Calculated properties

- Cu8In in I4/mmm, #139: r2SCAN crystal density 9.19 g/cm³, E_hull (compound itself excluded from the hull) 32 meV/atom, E_coh 3.71 eV/atom, density of states at the Fermi level 0.30 per eV per atom
- HfNb5C4 in C2/m, #12, (1 1 -2) surface plane: r2SCAN work function φ 3.83 eV